Calculated properties

r2SCAN meta-GGA run on solid solution of ruthenium in copper at a temperature of 750 K finished: ΔG_seg (bulk → GB) = -0.178 eV, E_seg,min = -0.251 eV, volume misfit of the solute atom = 3.06 Å^3
r2SCAN+rVV10 run on Cmcm ZrSi2(001) on R3c LiNbO3(11-20) (remark: this method failed a lab check: work of separation) finished: work of interfacial separation = 1.47 J/m2